Simulation summary

Task: estimate the rev-vdW-DF2 result for the decomposition of adsorbed CH3Cl to adsorbed CH3 and adsorbed Cl on silicon-terminated HfSi(210) (indexed with b < c < a).
Answer: r(C···Cl) of the scissile bond in the transition structure 2.39 Å, rigid-slab imaginary frequency at the first-order saddle point, given as a positive number 326 1/cm, q_Bader(ads) at the TS -0.45 e and zero-point energy contribution to the forward activation barrier -0.09 eV

Q: What does r2SCAN+rVV10//rev-vdW-DF2 give for an adlayer of OH on Al-terminated γ-TiAl(110) (1.37 nm² cell) (remark: not checked against measurements; the surface itself rearranges; lies above a mixture of thinner and denser layers in rev-vdW-DF2; the slab's lower magnetic state isn't used)?
A: The ΔE_f per adsorbate at 4.4 nm^-2 vs. H2O(g) and H2(g), mean is -1.51 eV and the ΔE_f per adsorbate at 6.6 nm^-2 vs. H2O(g) and H2(g), mean is -1.50 eV.

Task: estimate the HSE06-D3(BJ) result for the band of the wag of NH2 bonded to Si (mixed with the Si-N stretch of NH2 bonded to Si; 2 modes per cell) at the reacting site after the step N-H* + HfCl4 → N-HfCl3* + HCl on (101)-oriented alpha-cristobalite SiO2 with 4.9 surface NH2 sites per nm² (1.6 nm² cell) (remark: not checked against measurements; one of several forms of this termination; the product may have lower forms; less sure, as it couples to atoms that were held).
Answer: IR band intensity per simulation cell (electric field along the surface normal) 9.3 km/mol

Q: What does ωB97M(2) with measured sublimation enthalpies and rev-vdW-DF2's formation energy of the solid give for the deposition of TaSi2(s) from TaBr5(g) and 9/2 SiH3CH3(g), releasing 5/2 SiBr2(g), 27/4 H2(g) and 9/2 CH3(g) (remark: the same calculation in ωB97M-V missed its lab check)?
A: The 298 K reaction enthalpy is 11.55 eV.

Q: What does DFT-PBEsol give for hexagonal close-packed Re (remark: not checked against measurements; the lattice has imaginary phonons at 295 K in one or more functionals)?
A: The total Fermi surface area, summed over both spins is 52.6 Å⁻², the average Fermi velocity is 7.09 ×10⁵ m/s and the N(E_F) is 0.746 states/(eV atom).

Task: estimate the DFT-r2SCAN result for Co in the core of the Σ13 (320)[001] STGB in FCC Cu (substituting for Cu, 4.34 solute atoms per nm²) (remark: the solute's site lies off the boundary plane).
Answer: shortest cobalt-copper distance 2.66 Å, Co solute Bader net charge 0.26 e, GB expansion along the plane normal, referenced to the clean GB 0.01 Å and magnetic moment at the Co solute site 1.92 Bohr magnetons

Q: What does RPBE//rev-vdW-DF2 give for the reaction Ru(dmpd)* + H* → Ru* + Hdmpd* on Ru(0001) (Hdmpd: 2,4-dimethyl-1,3-pentadiene, dmpd: 2,4-dimethylpentadienyl) (remark: the saddle is only one stage's, and another may be higher; DFT didn't follow the whole path)?
A: The activation barrier with respect to the separately adsorbed reactants is 1.57 eV.

Task: estimate the LAK ΔSCF on r2SCAN geometries result for an In atom (with a share of the trapped electrons; neighbours O at 2.14, 2.18 and 2.24 Å; nearest metal Zn at 2.94 Å; 2.59 Å from the defect) at interstitial H (charge -1; as a hydroxyl; nearest metals Zn at 2.4 Å, In at 2.6 Å, In at 2.6 Å, Zn at 2.8 Å and In at 3.2 Å) in amorphous InGaZnO4 (remark: not checked against measurements; a learned potential made the glass; it may ionize in a larger cell; metals trap two of the electrons, and in HSE06 such forms are almost never as stable as charge +1; includes a lasting rearrangement of the glass; without the cell's charged background, about 0.2 eV higher per unit of positive charge).
Answer: In 3d chemical shift in binding energy, referenced to the average of all In sites in the defect-free film -0.88 eV

Task: estimate the r2SCAN+rVV10 result for single Pt atom on freestanding 1T-HfS2 monolayer with two S vacancies at nearest sites on opposite faces (remark: this method missed its lab check).
Answer: binding energy at the most stable site, relative to the free atom (positive = bound) 7.62 eV, penetration transition-state energy vs. free atom -6.17 eV, energy relative to bulk Pt at its deepest site -1.51 eV, transition-state energy of through-layer migration, bulk platinum as reference -0.06 eV, ΔE at the most stable site, relative to an adatom on the defect-free sheet -2.99 eV and energy difference between the penetration transition state and an adatom on the pristine sheet, positive if the transition state is higher -1.54 eV

Task: estimate the harmonic transition-state theory on rev-vdW-DF2 result for loss of one H atom from adsorbed AlH(CH3)Cl to the surface, forming Al(CH3)Cl* and H*, on Al-terminated CuAl2(001) (θ phase) (remark: this method missed its lab check on barriers).
Answer: log10(k_f/s⁻¹) at 200 °C 8.0, log10(k_f/s⁻¹) at 300 °C 8.9, log10(k_f/s⁻¹) at 400 °C 9.6, log₁₀(k_−1/s⁻¹), reverse step, per site with θ = 1 for each reacting adsorbate, T = 300 °C 10.5 and log10 of the fraction of gas-phase collisions with the surface that lead to reaction at 300 °C 0.0

Task: estimate the BEEF-vdW on rescaled rev-vdW-DF2 geometries result for Sn in place of one Al atom 5.4 Å below the Al-terminated Al3Ti(110) surface (remark: the same calculation in rev-vdW-DF2 missed its lab check on pure metals).
Answer: substitution energy referenced to solid α-Sn and solid Al 0.57 eV

Task: estimate the rev-vdW-DF2 result for cyclo[C(CCHO)CCHCHCH]_ad + O_ad → cyclo[C(CCO)CCHCHCH]_ad + OH_ad on the (211) surface of Rh (remark: this method missed its lab check).
Answer: activation barrier with respect to the separately adsorbed reactants 1.32 eV

Q: What does optB88-vdW//r2SCAN+rVV10 give for the reaction MoF6 → MoF5* + F* at a full inhibitor layer of pyridine (bound by pyridine → C5H4N* + ½ H2; 4.7 per nm²) on clean W(110) (1.48 nm² cell) (remark: not checked against measurements; other bonds change too; the inhibitors move aside, over an unknown barrier)?
A: The energy change of reaction from isolated reactants to adsorbed products is -0.88 eV.

Q: What does r2SCAN-D4/SMD//B3LYP-D4 give for the aqueous cleavage of the Ge-O bond of GeF3-OSiH3 (a cluster model of SiGe's oxide) by HF with H3O⁺ (3 further explicit waters, etchant at 1 mol/L, its parts already together, associative path) (remark: this method missed its lab check; in ωB97M-V/SMD it lies below a neighboring minimum, so is no barrier from that side)?
A: The Gibbs free energy of TS3 (H transfer) relative to the separated reactants at 25 °C is -35.3 kJ/mol.

Task: estimate the ωB97M-V/SMD//B3LYP-D4 result for the aqueous oxidation of the Si-Si bond of SiH3-SiH3 (a cluster model of silicon) by peracetic acid (3 further explicit waters, etchant at 1 mol/L, one-step oxidation) (remark: this method missed its lab check).
Answer: ΔG‡ at 25 °C (maximum rise in G from the reactants or any prior minimum) 117.0 kJ/mol, base-10 logarithm of the per-bond Eyring rate in s⁻¹ at 25 °C and an etchant concentration of 1 mol L⁻¹ -7.7 and log_10 of the per-bond second-order Eyring rate constant (M⁻¹ s⁻¹) at 25 °C in the dilute limit -7.7

Task: estimate the transition-state theory on optB88-vdW//r2SCAN+rVV10 result for the reaction O-H* + Hf(MeCp)2Me(OMe) → O-Hf(MeCp)2(OMe)* + CH4 (Hf(MeCp)2Me(OMe) = methoxo(methyl)bis(methylcyclopentadienyl)hafnium) at a full inhibitor layer of (dimethylamino)trimethylsilane (bound by SiMe3(NMe2) + H* → SiC3H9* + C2H7N; 2.5 per nm²) on amorphous HfO2 with 6.7 OH per 100 Å² of surface (1.19 nm² cell, gas at 10 Pa) (remark: not checked against measurements; a spectator ligand has slipped on or left its metal; a surface atom is drawn up, over an unknown barrier; one patch of a glass that a learned potential made; with estimated vibrations).
Answer: log10 of the net rate per site in s⁻¹ at 150 °C, ignoring competing reactions -21.7, log10 of the net rate per site in s⁻¹ at 250 °C, ignoring competing reactions -18.5 and log10 of the net rate per site in s⁻¹ at 350 °C, ignoring competing reactions -16.3